compound	symmetry	case	method	remark	result
GeSiN2O	Cc	+1.5% biaxial strain in the (100) plane	GLLB-SC	doubtful	direction-averaged hole mass mh (harmonic mean) 6.118 m₀
N6 Ti1 V2 W3	Imm2	+3% uniaxial deformation along [001]	DFT-PBE	-	electronic DOS in a window of about ±0.4 eV centered on the Fermi energy 0.380 states/eV per atom; strain energy 14.59 meV atom⁻¹; axial stress under uniaxial loading (tensile positive) 16.02 GPa
Au4 Ge3 Si3	P-6m2	-	rSCAN	-	calculated band-gap energy 0.00 eV
La2 O10 Ti3 Zn1	I-4m2	under biaxial strain of +1% in the (001) plane	SevenNet-l3i5 (machine-learned potential)	-	V/N 12.7 A^3/atom